Formula; Symmetry; Functional; Strontium phonon band centre [cm-1]; Nitrogen phonon band centre [cm-1]
distrontium nitride; #166; r2SCAN+rVV10; 122; 312